Simulation summary

When Ru (space group P63/mmc) (under a constant hydrostatic pressure of 8 GPa, in tension along [0001], other stresses relaxed, stress and strain counted from the hydrostatic state) is calculated with r²SCAN (remark: past the first instability in r2SCAN), the transverse strain along [2-1-10] at 25% tensile strain is -4.1 %.
We ran HSE06 ΔSCF on r²SCAN geometries on a random atom in amorphous Ga-Zn oxide (Ga:Zn = 1:1) (defect-free) (remark: not checked against measurements; a learned potential made the glass) and found that its highest of 16 site-resolved oxygen 1s binding-energy shifts, with the oxygen mean in the defect-free film taken as zero is 0.24 eV, its 1-standard-deviation spread of the O 1s XPS chemical shift over 16 sites is 0.24 eV, its O 1s core-level binding energy shift relative to the O average in the defect-free film, averaged over the 7 sites bonded to 2 Ga and 1 Zn is -0.09 eV, its O 1s core-level binding energy shift relative to the O average in the defect-free film, averaged over the 3 sites bonded to 1 Ga and 2 Zn is -0.31 eV, its O 1s core-level binding energy shift relative to the O average in the defect-free film, averaged over the 3 sites bonded to 1 Ga and 3 Zn is -0.08 eV and its Zn 2p BE shift vs. the defect-free film's Zn mean (average of 4 sites) is -0.17 eV.
When a free-standing (100)-cut membrane of rutile-structured SnO2 (P42/mnm) comprising 2 cationic layers (clean surface) is calculated with one-shot HSE06 on r²SCAN+rVV10 orbitals and geometries (remark: not checked against measurements; a one-shot gap may be too wide; the k-mesh can miss a band edge), the χ (mean of both faces) is 5.83 eV and the calculated bandgap energy (counting any surface states) is 3.36 eV.
When tBuNH2 adsorbed on α-cristobalite SiO2(101) with 2.4 OSiMe3 and 2.4 OH per nm² (intact molecule, surface coverage 0.61 nm^-2) is calculated with r²SCAN+rVV10 (remark: not checked against measurements; distant slab atoms move, so it may depend on the cell's size; one of several forms of this termination), the adsorption energy (negative if bound) is -0.73 eV.
When Si vacancy in IrSi (space group Pnma) is calculated with PBEsol + transition-state theory with r²SCAN vibrations (remark: the same calculation in r2SCAN missed its lab check on diffusion in compounds; the perfect crystal would probably distort at 0 K; a lower path may exist; the crystal distorts easily, so it may depend on the cell; an unusually small prefactor, for which the harmonic approximation is untested), the log10(D_defect,a / cm² s⁻¹) at 300 °C is -16.8.
When the gas-phase reaction In(OiPr) → In(OH) + propene is calculated with ωB97M-V//PBE0-D3(BJ) (remark: not checked against measurements), the molar enthalpy of reaction, Δ_rH_m, at 298 K is 56.1 kJ/mol, the ΔG_rxn at 298 K and 1 bar is 8 kJ/mol, the ΔG_rxn at 500 K and 1 bar is -26 kJ/mol and the ΔG_rxn at 700 K and 1 bar is -61 kJ/mol.
We ran r²SCAN+rVV10 on AlMe2Cl adsorbed on Si(100)-(2×1), with one H on each dimer atom (coverage 0.85 per nm², intact) and found that its slab deformation energy is 0.06 eV, its adsorbate deformation energy is 0.09 eV, its adsorbate-slab interaction energy, excluding deformation energies is -0.73 eV and its change in nonlocal dispersion energy on adsorption is -0.30 eV.
We ran PBEsol ΔSCF on r²SCAN+rVV10 geometries on a surface Rh atom (bonded to 9 Rh, and to Si of the adsorbate; 0.1 Å above the adsorbate-free surface's top heavy atom; one of 3 alike) beside reacted SiI4 (split into ISi (on Rh) and 3 × I (on Rh)) on bare Rh(111) surface (1.01 nm⁻² coverage) (remark: its lab check passed, but had no case like this; other products may be lower) and found that its EB(Rh 3d5/2) (EF = 0, calibrated to one experimental line) is 306.86 eV and its rhodium 3d5/2 core-electron binding energy shift (ΔCEBE) from the same level in the substrate is -0.35 eV.
We ran PBE0-D3(BJ)//ωB97X-D3(BJ) on the gas-phase electron–SiF2ClBr collision process yielding the SiFClBr⁺ fragment ion, a neutral F atom and 2 free electrons (remark: not checked against measurements) and found that its 0 K thermochemical limit for the reaction is 14.53 eV.
When the reaction PF2* → PF* + F* on Al/Ir-terminated IrAl(110) is calculated with harmonic transition-state theory on rev-vdW-DF2 (remark: this method missed its lab check on barriers; an adsorbate has partly split; the saddle has no imaginary mode on a rigid slab; an earlier saddle may be higher), the log10 kb (s⁻¹ per site, unit coverages) at 300 °C is 11.2.
We ran HSE06-D3(BJ)//r²SCAN+rVV10 on a full inhibitor layer of (dimethylamino)trimethylsilane (bound by SiMe3(NMe2) + H* → SiC3H9* + C2H7N) on amorphous TiO2 with 4.1 OH per 100 Å² of surface (1.46 nm² supercell, coverage of 3.4 molecules/nm²) (remark: r2SCAN+rVV10 missed its lab check on layers' densities and losses; one patch of a glass that a learned potential made) and found that its reaction energy per molecule, averaged over the layer is -1.16 eV and its reaction energy of putting back the most weakly held molecule is -1.08 eV.
When the gas-phase reaction As(iPr)Cl2 → AsCl2 + iPr is calculated with PBE0-D3(BJ), the As-C bond length to the leaving ligand in the reactant is 1.977 Å, the total Wiberg-Mayer bond index to the leaving ligand is 0.92, the compliance-based force constant of the bond that breaks is 211 N/m, the net Bader charge on the leaving group in the reactant is -0.17 e and the vertical electronic dissociation energy (unrelaxed fragments) is 278 kJ/mol.
When interstitial Mn in 4H-SiC (space group P63mc) is calculated with HSE (remark: a lower state may be missing; less sure for a partly filled d or f shell; a charge may not be stable; the host's gap may be too narrow; this method missed its lab check), the (+/0) thermodynamic transition level above the valence band edge is 2.56 eV, the (+/0) thermodynamic transition level below the conduction band edge is 0.58 eV, the (0/-) thermodynamic transition level above the valence band edge is 2.74 eV and the (0/-) thermodynamic transition level below the conduction band edge is 0.40 eV.
When the gas-phase dissociative electron attachment e⁻ + WO2(OH)(OtBu) → WO2(OtBu) + OH⁻ is calculated with r²SCAN-D4//ωB97X-D3(BJ) (remark: not checked against measurements), the 0 K thermochemical limit for the reaction is 3.50 eV.
When the reaction Al(C2H5)3* → Al vacancy + Al(C2H5)3(g) at a top Al atom (originally bonded to 5 F) on five-coordinate site of α-AlF3(01-12) (in-plane supercell area: 1.92 nm2) is calculated with RPBE//r²SCAN+rVV10 (remark: not checked against measurements; a state may be metastable), the desorption energy of the etching product is 1.00 eV.
We ran HSE06 on r²SCAN geometries on an O atom (bonded to 2 In and 1 Ga; 2.98 Å from the defect) at interstitial H (charge -1; as a hydroxyl; nearest metals Ga at 2.5 Å, In at 2.6 Å, Ga at 2.6 Å, In at 2.8 Å and Ga at 2.9 Å) in amorphous In-Ga oxide (In:Ga = 1:2) (remark: such values missed their lab check; a learned potential made the glass; metals trap two of the electrons, and in HSE06 such forms are almost never as stable as charge +1; includes a lasting rearrangement of the glass) and found that its NQCC C_Q for ¹⁷O is 5.13 MHz.
When *CH3CHCH2 → *CH3CHCH + *H over Mo(110) is calculated with harmonic transition-state theory on optB88-vdW//rev-vdW-DF2 (remark: the same calculation in rev-vdW-DF2 missed its lab check on barriers), the lg(k_fwd/s⁻¹) at 200 °C is 9.8, the lg(k_fwd/s⁻¹) at 300 °C is 10.5, the lg(k_fwd/s⁻¹) at 400 °C is 10.9, the log10 kb (s⁻¹ per site, unit coverages) at 300 °C is 4.9 and the log10 of the reaction probability per gas-surface collision at 300 °C is 0.0.
When La-substituted m-phase HfO2 (P21/c) with a La cation fraction of 6.25% and a compensating O-vacancy fraction of 1.56% (polar-phase (001) in-plane lattice, ε∥ = -1%, this phase in its lowest-energy epitaxial orientation, single quasirandom Hf30La2O63 supercell) is calculated with LDA (remark: not checked against measurements), the minimum pseudocubic lattice parameter is 4.953 Å, the intermediate pseudo-cubic cell parameter is 5.159 Å and the longest pseudocubic lattice parameter is 5.260 Å.
We ran ωB97X-D3(BJ) on gaseous PO2F (name: fluorodioxophosphorus) and found that its zero point energy (ZPE) is 0.309 eV.
When scandium-doped ZrO2 in the polar Pca2_1 phase, Sc on 6.25% of cation sites with compensating V_O on 1.56% of O sites ((111) film with εxx = εyy = -3% in the film plane, one quasirandom Zr30Sc2O63 supercell, monodomain, index 1 for the long axis, index 3 for the polarization direction relative to fluorite) is calculated with LDA (remark: not checked against measurements), the elastic modulus C11 is 426 GPa, the elastic modulus C22 is 400 GPa, the elastic modulus C33 is 368 GPa, the elastic modulus C23 is 140 GPa, the elastic modulus C13 is 166 GPa and the elastic modulus C12 is 208 GPa.
We ran PBEsol ΔSCF on r²SCAN+rVV10 geometries on a C atom (in C4H13AlN; bonded to 2 H, N and C) of reacted AlH3(NEtMe2) (split into C4H13AlN (on Cu) and H (on Cu)) on bare Cu(111) (coverage 1.14 per nm²) (remark: not checked against measurements; other products may be lower; the hole is probably overscreened in this small cell) and found that its core-level C 1s binding-energy shift (relative to C bonded to 2 H, N and C in gaseous AlH3(NEtMe2), after adding the adsorbate-free surface's work function) is -0.85 eV.
When a surface Al atom (bonded to 4 O, and to Cl of the adsorbate; 3.1 Å below the adsorbate-free surface's top heavy atom) beside reacted HfCl4 (split into Cl3Hf (on F and O) and Cl (on Al)) on amorphous Al2O3 with 7.2 F per nm² (coverage 0.90 per nm²) is calculated with r²SCAN ΔSCF on r²SCAN+rVV10 geometries (remark: its lab check passed, but had no case like this; one small patch, and a learned potential made the glass; the surface is metastable, as it has a lower form; its calibration, in a metal, may not carry over; other products may be lower), the Al 2p3/2 BE (vs. E_vac of the adsorbate-free surface, one-point calibration to experiment) is 80.86 eV.
We ran ωB97M-V//ωB97X-D3(BJ) on the gas-phase reaction Hf(CH3O)(MeCp)2(CH3) + Si(NH2)4 → Hf(NHSi(NH2)3)(MeCp)2(CH3) + CH3OH (second reactant: a molecular model of an amino group; surface modeled: silicon nitride) and found that its Eckart tunnelling correction κ for the highest-energy TS at 100 °C is 1.2, its Eckart tunnelling correction κ for the highest-energy TS at 200 °C is 1.1, its Eckart tunnelling correction κ for the highest-energy TS at 300 °C is 1.1 and its Eckart tunnelling correction κ for the highest-energy TS at 400 °C is 1.1.
When gaseous GaH(AsH3)⁺ (doublet, cation of: (arsine)hydridogallium) is calculated with ωB97X-D3(BJ), the Hirshfeld atomic charge of Ga is 0.54 e, the Hirshfeld charge on the terminal H atom bonded to the central Ga is -0.04 e, the Hirshfeld charge on the arsine ligand is 0.50 e, the Hirshfeld spin population on the Ga atom is 0.71, the Hirshfeld Nα − Nβ for the terminal H on the central Ga is 0.15 and the Hirshfeld spin population on the arsine ligand is 0.14.
We ran HSE06 (partly with r²SCAN force constants) + T-matrix and Boltzmann transport on Pt on Ge's site in diamond-cubic Ge (space group Fd-3m) (neutral, 1e20 defects/cm³) (remark: the same calculation in r2SCAN missed its lab check; rough, as its electronic state depends on the k-points; rough, as an atom is too loosely held to be harmonic; the force constants are rough) and found that its phonon thermal conductivity kph at 300 K for a Casimir length of 20 nm is 6.07 W/(m K), its phonon thermal conductivity kph at 300 K for a Casimir length of 100 nm is 10.4 W/(m K) and its phonon thermal conductivity kph at 300 K for a Casimir length of 1000 nm is 13.8 W/(m K).
We ran rev-vdW-DF2 on NH adsorbed on Al/Co-terminated CoAl(110) (periodic surface cell of 0.91 square nanometres) (remark: not checked against measurements; the surface itself rearranges; may be far too high, as forms that rebuild the surface were set aside) and found that its mean formation energy per adsorbate at 15.4 per nm², against NH3(g) and H2(g) is 0.38 eV.
When 1L-SnTe in the SnS-type phase (uniaxial strain ε = -2% (armchair), other in-plane axis fixed, optimized from a polar initial guess) is calculated with r²SCAN+rVV10 (remark: not checked against measurements), the a_armchair is 4.513 Å, the lattice parameter in the zigzag direction is 4.501 Å, the vertical centre-to-centre distance between the highest and lowest atoms is 3.09 Å, the cation off-centering along the armchair direction is 0.139 Å, the in-plane P_2D is 155 pC/m and the Z_eff per metal atom over its polar displacement is 7.0 e.
We ran scalar-relativistic MP2 on a pair of neutral Nb and Xe atoms in vacuum (for the lowest-energy unrestricted determinant found) (remark: unlike r2SCAN's) and found that its number of unpaired electrons (nα − nβ) at r = 1.3 Å is 1, its number of unpaired electrons (nα − nβ) at r = 1.4 Å is 1, its number of unpaired electrons (nα − nβ) at r = 1.5 Å is 3 and its number of unpaired electrons (nα − nβ) at r = 1.6 Å is 3.
When Mo substituting for one Ni atom at a depth of 1.7 Å in Ni/Si-terminated NiSi(111) (unit cell with b < a < c) is calculated with rev-vdW-DF2 (remark: this method missed its lab check on pure metals), the Mo_Ni defect formation energy (μ_Mo from solid Mo, μ_Ni from ferromagnetic bulk Ni) is 1.37 eV and the energy change on moving the impurity to this site from an equivalent site 4.0 Å below the surface is -0.04 eV.
When tetragonal P42/nmc ZrO2 with La substituting 6.25% of the cation sites and charge-compensating vacancies on 1.56% of the O sites (polar-phase (111) in-plane lattice, ε∥ = +2%, this phase in its lowest-energy epitaxial orientation, single quasirandom Zr30La2O63 supercell) is calculated with GGA-PBEsol (remark: not checked against measurements; the tetragonal cell is distorted, and is tetragonal only on average), the average high-frequency dielectric constant ε∞ is 5.45.
When Ge–Ge bond rupture on OH⁻ attack in aqueous medium (germanium represented by the cluster Ge(GeH3)2(OH)–GeH3) (1 M etchant, 3 more waters treated explicitly, associative channel) is calculated with ωB97M-V/SMD//B3LYP-D4 (remark: this method missed its lab check), the free energy of the pre-reaction complex with respect to the isolated reactants at 25 °C is 13.4 kJ/mol, the G(TS1) − G(separated reactants) for Ge–O bond formation with H transfer at 25 °C is 33.2 kJ/mol, the free-energy difference at 25 °C (first intermediate, an adduct, minus separated reactants) is 30.6 kJ/mol, the ΔG‡ of TS2 (Ge–Ge scission, 25 °C) measured from the separated reactants is 58.8 kJ/mol, the G_rel of intermediate 2 after bond scission and attachment of a new group to the center (25 °C, reference: separated reactants) is 50.4 kJ/mol and the TS3 free energy referenced to the free reactants (H transfer, 25 °C) is 84.7 kJ/mol.
We ran PBE0-D3(BJ)//ωB97X-D3(BJ) on the formation of the Al(OSiH3)⁺/H⁻ ion pair in electron collisions with free AlH(OSiH3) molecules (remark: not checked against measurements) and found that its 0 K thermochemical limit for the reaction is 9.70 eV.